a 2-atom Co cluster on bare wurtzite ZnO(10-10), lowest flat-lying form | r2SCAN+rVV10 | shortest intracluster Co–Co distance 2.10 Å | d_min(O_surf) 1.88 Å | total Bader charge of the cluster 0.56 e | cluster net spin magnetic moment from Hirshfeld analysis 4.2 Bohr magnetons | adhesion energy relative to the free cluster frozen in its supported geometry (positive = bound) 3.80 eV
supported 3-atom Co cluster on adsorbate-free C54-TiSi₂(001), lowest-energy configuration found, surface reaction allowed | r2SCAN+rVV10 (remark: may include a change of the surface itself; it reacts with the surface, and a lower structure may well be missing; the thin slab distorts; the surface is metastable, as it has a lower form) | shortest intracluster Co–Co distance 2.32 Å | d_min(Si_surf) 2.13 Å | total Bader charge of the cluster -2.68 e | cluster net spin magnetic moment from Hirshfeld analysis 2.0 Bohr magnetons | adhesion energy relative to the free cluster frozen in its supported geometry (positive = bound) 12.83 eV